Computed values

- gas-phase addition of HCHO to MoO2(acac)2 giving Mo(HCOO)(acac)2(OH), acac: acetylacetonate: transition-state theory with Eckart tunneling on ωB97M-V//ωB97X-D3(BJ) (remark: not checked against measurements; needs a change of spin, so may be far slower; may be far slower at low pressure; a path in another spin may be far faster) log10 of the triplet-channel high-pressure limiting rate coefficient in cm³ molecule⁻¹ s⁻¹ at 100 °C -45.5, log10 of the triplet-channel high-pressure limiting rate coefficient in cm³ molecule⁻¹ s⁻¹ at 200 °C -38.8, log10 of the triplet-channel high-pressure limiting rate coefficient in cm³ molecule⁻¹ s⁻¹ at 300 °C -34.4, log10 of the triplet-channel high-pressure limiting rate coefficient in cm³ molecule⁻¹ s⁻¹ at 400 °C -31.3
- the gas-phase protolysis Hf(CH3O)(NH2)3 + NH3 → Hf(NH2)4 + CH3OH: transition-state theory with Eckart tunneling on PBE0-D3(BJ)//ωB97X-D3(BJ) (remark: the same calculation in ωB97M-V missed its lab check on rates) log10 rate constant (cm3 molecule-1 s-1, 100 °C, high-P limit) -19.4, log10 rate constant (cm3 molecule-1 s-1, 200 °C, high-P limit) -17.8, log10 rate constant (cm3 molecule-1 s-1, 300 °C, high-P limit) -17.0, log10 rate constant (cm3 molecule-1 s-1, 400 °C, high-P limit) -16.3
- gas-phase abstraction MoH2(EtCp)2 + OH → MoH2(cyclo[C(CH2CH2)CHCHCHCH])(EtCp) + H2O: transition-state theory with Eckart tunneling on PBE0-D3(BJ)//ωB97X-D3(BJ) (remark: not checked against measurements) log10 rate constant (cm3 molecule-1 s-1, 100 °C, high-P limit) -11.3, log10 rate constant (cm3 molecule-1 s-1, 200 °C, high-P limit) -11.6, log10 rate constant (cm3 molecule-1 s-1, 300 °C, high-P limit) -11.7, log10 rate constant (cm3 molecule-1 s-1, 400 °C, high-P limit) -11.8
- vapor-phase conversion of TaI5 and SiH(CH3)3 into TaHI4 and SiI(CH3)3 by exchange of ligands: transition-state theory with Eckart tunneling on r2SCAN-D4//ωB97X-D3(BJ) (remark: not checked against measurements) log10 rate constant (cm3 molecule-1 s-1, 100 °C, high-P limit) -22.8, log10 rate constant (cm3 molecule-1 s-1, 200 °C, high-P limit) -21.2, log10 rate constant (cm3 molecule-1 s-1, 300 °C, high-P limit) -20.2, log10 rate constant (cm3 molecule-1 s-1, 400 °C, high-P limit) -19.4
- the gas-phase protolysis Sn(CH3)3I + HI → Sn(CH3)2I2 + CH4: transition-state theory with Eckart tunneling on CCSD(T)//ωB97X-D3(BJ) (remark: the same calculation in ωB97M-V missed its lab check on rates; its basis overbinds saddles with such heavy atoms, so the barrier is probably too low) log10 rate constant (cm3 molecule-1 s-1, 100 °C, high-P limit) -25.7, log10 rate constant (cm3 molecule-1 s-1, 200 °C, high-P limit) -23.2, log10 rate constant (cm3 molecule-1 s-1, 300 °C, high-P limit) -21.5, log10 rate constant (cm3 molecule-1 s-1, 400 °C, high-P limit) -20.3
- gas-phase insertion pathway from AlF3 + GeH2 to Al(GeH2F)F2: transition-state theory with Eckart tunneling on PW6B95-D3(BJ)//ωB97X-D3(BJ) (remark: the same calculation in ωB97M-V missed its lab check on rates; overstated, as the saddle lies below the reactants; may be far slower at low pressure) log10 rate constant (cm3 molecule-1 s-1, 100 °C, high-P limit) -9.5, log10 rate constant (cm3 molecule-1 s-1, 200 °C, high-P limit) -9.4, log10 rate constant (cm3 molecule-1 s-1, 300 °C, high-P limit) -9.6, log10 rate constant (cm3 molecule-1 s-1, 400 °C, high-P limit) -9.9
- reaction MoBr4(g) + SiHCl3(g) → Mo(SiCl3)Br3(g) + HBr(g): transition-state theory with Eckart tunneling on r2SCAN-D4//ωB97X-D3(BJ) (ωB97X-V for some structures) (remark: not checked against measurements) log10 rate constant (cm3 molecule-1 s-1, 100 °C, high-P limit) -32.4, log10 rate constant (cm3 molecule-1 s-1, 200 °C, high-P limit) -28.6, log10 rate constant (cm3 molecule-1 s-1, 300 °C, high-P limit) -26.1, log10 rate constant (cm3 molecule-1 s-1, 400 °C, high-P limit) -24.3